r²SCAN+rVV10 predicts that P-6m2 ZrTe(11-20) on R-3m AgInO2(11-20) (remark: this method failed a lab check: work of separation) has an ideal work of separation (W_sep) of 2.36 J/m^2. r²SCAN+rVV10 predicts that Fm-3m Au (100) grown on R-3m GaGeTe (0001) has a minimum interfacial distance of 2.86 Å and an interface dipole potential of 0.955 eV. r²SCAN+rVV10 with HSE06 band edges gives the P-3m1 ZrSe2 (0001)/P3_221 SiO2 (01-11) interface a VBO (ZrSe2 − SiO2) of 3.75 eV and a CBO (ZrSe2 − SiO2) of -3.27 eV. r²SCAN+rVV10 with HSE06 band edges predicts that the Fm-3m KCl (100)/Fm-3m CaTe (100) interface has a VBO (KCl − CaTe) of -4.30 eV and a CBO (KCl − CaTe) of 0.266 eV. r²SCAN predicts that NaCl-type ScBi has an adhesion energy per unit area on MgO(001) from r2SCAN DFT of 0.37 J/m^2, an interface energy with MgO(001) (r2SCAN) of 1.24 J/m^2 and a W_adh/(2γ_film) on MgO(001) calculated with r²SCAN of 0.36. r²SCAN predicts that LaMg on amorphous HfSiO4 (remark: a learned potential made the glass; this method failed a lab check: effective work function on HfO₂) has an eWF of 3.71 eV. r²SCAN+rVV10 gives I4_1/amd Sn (100) grown on R-3c Zr3O (0001) an ideal work of separation (W_sep) of 3.39 J/m^2, a minimum interfacial distance of 3.04 Å and a ΔΦ (Sn relative to Zr3O) of -0.170 eV. r²SCAN+rVV10 with HSE06 band edges predicts that the Pmn2_1 AgCd2GaS4 (100)/Fm-3m SrCl2 (110) interface has a VBO (AgCd2GaS4 − SrCl2) of 1.81 eV and a CBO (AgCd2GaS4 − SrCl2) of -2.61 eV. r²SCAN gives Be on AlGaAs2(001) an areal energy density of the interface of 1.61 J/m^2. r²SCAN+rVV10 with HSE06 band edges gives P21/c CaTiSiO5(100) on I-42d CuInSe2(103) a VBO (CaTiSiO5 − CuInSe2) of -3.37 eV and a CBO (CaTiSiO5 − CuInSe2) of 0.624 eV. r²SCAN+rVV10 predicts that Pmn2_1 Cu2ZnSiS4 (010) grown on F-43m AlSb (110) has an ideal work of separation (W_sep) of 0.643 J/m^2, a minimum interfacial distance of 2.48 Å and an interface dipole potential of -0.189 eV. r²SCAN+rVV10 gives I4/mmm In (001) grown on P4_2/mnm RuO2 (101), lattice match 3 an ideal work of separation (W_sep) of 1.80 J/m^2, a minimum interfacial distance of 2.18 Å and a ΔΦ (In relative to RuO2) of -1.29 eV. r²SCAN+rVV10 with HSE06 band edges gives the F-43m GaP (110)/Fm-3m ThO2 (110) interface a VBO (GaP − ThO2) of 2.91 eV and a CBO (GaP − ThO2) of -0.908 eV. r²SCAN+rVV10 predicts that Fm-3m Rh(111) on Imma SiB3(110) (remark: this method failed a lab check: work of separation) has an ideal work of separation (W_sep) of 3.98 J/m^2. r²SCAN+rVV10 gives a TiS2 contact to WSi2N4 monolayer an unrelaxed work of adhesion of 0.306 J/m^2, an interlayer distance of 3.31 Å, a WF of the contact of 5.91 eV and an E_vac(with sheet) − E_vac(without sheet) of -0.713 eV. r²SCAN+rVV10 with HSE06 band edges predicts that Fm-3m NiSi2(110) on Fm-3m LiI(110) (remark: this method failed a lab check: a barrier's change between two metals on one substrate) has an n-type SBH of 2.77 eV and a p-type SBH of 2.20 eV. r²SCAN+rVV10 with HSE06 band edges predicts that the Pnma MgB4 (101)/F-43m BP (110) interface has a VBO (MgB4 − BP) of 1.08 eV and a CBO (MgB4 − BP) of -0.194 eV. r²SCAN+rVV10 predicts that P6_3/mmc Ti2AlC (0001) grown on Fm-3m TaN (100), lattice match 2 has an ideal work of separation (W_sep) of 3.71 J/m^2, a minimum interfacial distance of 2.09 Å and a ΔΦ (Ti2AlC relative to TaN) of 1.64 eV. r²SCAN+rVV10 gives I4/mmm In (101) grown on Pm-3m RbMnF3 (111) a minimum interfacial distance of 2.25 Å and an interface dipole potential of -0.698 eV. r²SCAN+rVV10 gives Fm-3m Pb(111) on P4/mmm MnPt(110) an ideal work of separation (W_sep) of 2.06 J/m^2, a minimum interfacial distance of 2.87 Å and a ΔΦ (Pb relative to MnPt) of -0.949 eV. r²SCAN+rVV10 gives Fm-3m Rb2O(100) on I-43d Bi4Si3O12(100) a minimum interfacial distance of 2.72 Å. r²SCAN+rVV10 predicts that monoclinic Ge3AsP2 (C2/m) has an E_form of -0.03 eV atom⁻¹. r²SCAN+rVV10 with HSE06 band edges gives the Cmcm La3TaO7 (110)/Ibam Ba2ZnAs2 (110) interface a VBO (La3TaO7 − Ba2ZnAs2) of -3.26 eV and a CBO (La3TaO7 − Ba2ZnAs2) of 0.553 eV. r²SCAN+rVV10 gives Pm-3m CsPbCl3 (100) grown on Pnma CaZrO3 (010) an ideal work of separation (W_sep) of 1.09 J/m^2, a minimum interfacial distance of 2.40 Å and an interface dipole potential of 0.618 eV. r²SCAN+rVV10 predicts that Fm-3m SrTe(100) on Pm-3m BaSnO3(100) has an ideal work of separation (W_sep) of 0.890 J/m^2, a minimum interfacial distance of 2.52 Å and an interface dipole potential of -0.0308 eV. r²SCAN+rVV10 predicts that P6_3/mmc Zr2InN (0001) grown on Fd-3m LaNi2 (111) has a minimum interfacial distance of 2.65 Å and a ΔΦ (Zr2InN relative to LaNi2) of 1.27 eV. r²SCAN+rVV10 predicts that P-3m1 Nd2O3(0001) on P-3m1 La2O3(0001), fit 2 has an ideal work of separation (W_sep) of 2.22 J/m^2, a minimum interfacial distance of 2.38 Å and an interface dipole potential of 0.124 eV. r²SCAN+rVV10 predicts that P63/mmc MoSe2(0001) on Pm-3m CsAu(110) has an ideal work of separation (W_sep) of 0.390 J/m^2, a minimum interfacial distance of 3.38 Å and an interface dipole potential of 0.889 eV. r²SCAN+rVV10 with HSE06 band edges predicts that Fd-3m Mg2GeO4(110) on Cmcm Sr2Ta2O7(010) has a VBO (Mg2GeO4 − Sr2Ta2O7) of -0.469 eV and a CBO (Mg2GeO4 − Sr2Ta2O7) of 0.423 eV. r²SCAN+rVV10 with HSE06 band edges predicts that monolayer phosphorene stacked on monolayer ZrS2 (remark: unreliable, as it has next to no gap; this method failed a lab check: barrier for holes) has a VBO (ZrS2 − phosphorene) of -1.49 eV. r²SCAN+rVV10 predicts that Ta (110) on top of Ti-terminated Ti3AlC2 (0001) has a separation work of 4.67 J/m^2, a work of adhesion W_ad (at most 2γ_metal) of 4.67 J/m^2, a Young's contact angle of 50.6 ° and an interfacial distance of 2.54 Å. HSE06 with r²SCAN's spin-orbit shift gives PtTe2 on MoS2 a computed bandgap of MoS2 of 2.07 eV and a computed bandgap of PtTe2 of 0.646 eV.